First-principles data

DFT (r2SCAN) predicts that Sc4Rh2CuAu in R-3m has a modulus of rigidity of 42.2 GPa, a modulus of elasticity in tension of 114 GPa, a Poisson's ratio of 0.35, a crystallographic density D_x of 7.72 g cm⁻³, a hydrostatic bulk modulus of 126 GPa and a universal anisotropy of 0.07.
As measured, Lu2S3 (R-3c) has a density of 6.26 g/cm³ (rhombohedral, 298 K). DFT (r2SCAN) predicts that Lu2S3 in R-3c has a modulus of rigidity of 34.7 GPa, a modulus of elasticity in tension of 91.1 GPa, a Poisson's ratio of 0.31, a crystallographic density D_x of 6.26 g cm⁻³, a hydrostatic bulk modulus of 81.8 GPa and a universal anisotropy of 0.15.
DFT (r2SCAN) predicts that YbPtIn in P-62m has a modulus of rigidity of 33.2 GPa, a modulus of elasticity in tension of 89.1 GPa, a Poisson's ratio of 0.34, a crystallographic density D_x of 12.4 g cm⁻³, a hydrostatic bulk modulus of 93.6 GPa and a universal anisotropy of 0.57.
r2SCAN+rVV10 predicts that Ba2GaBiAs in P2_1/m has a modulus of rigidity of 12.4 GPa, a modulus of elasticity in tension of 31.8 GPa, a Poisson's ratio of 0.28, a crystallographic density D_x of 5.86 g cm⁻³, a hydrostatic bulk modulus of 22.4 GPa and a universal anisotropy of 1.3.
DFT (r2SCAN) predicts that RhSn in Pnma has a modulus of rigidity of 48.7 GPa, a modulus of elasticity in tension of 130 GPa, a Poisson's ratio of 0.33, a crystallographic density D_x of 9.81 g cm⁻³, a hydrostatic bulk modulus of 123 GPa and a universal anisotropy of 2.2.
DFT (r2SCAN) predicts that VFeIr6 in P4/mmm has a modulus of rigidity of 194 GPa, a modulus of elasticity in tension of 485 GPa, a Poisson's ratio of 0.25, a crystallographic density D_x of 18.9 g cm⁻³, a hydrostatic bulk modulus of 325 GPa and a universal anisotropy of 0.40.
DFT (r2SCAN) gives MoPt7 in I4/mmm a modulus of rigidity of 83.1 GPa, a modulus of elasticity in tension of 226 GPa, a Poisson's ratio of 0.36, a crystallographic density D_x of 19.9 g cm⁻³, a hydrostatic bulk modulus of 272 GPa and a universal anisotropy of 0.57.
r2SCAN+rVV10 predicts that KSrPS4 in Pnma has a modulus of rigidity of 7.0 GPa, a modulus of elasticity in tension of 19.0 GPa, a Poisson's ratio of 0.36, a crystallographic density D_x of 2.63 g cm⁻³, a hydrostatic bulk modulus of 22.6 GPa and a universal anisotropy of 8.9.